Simulation summary

Q: What does DFT (r2SCAN) give for rhombohedral ordered Zn0.5Cd0.5SnO3 (R3, #146) (remark: doubtful: it includes the strain energy of another functional's geometry)?
A: The mixing enthalpy with respect to R3c ZnSnO3 and R3c CdSnO3 is 16.15 meV/atom.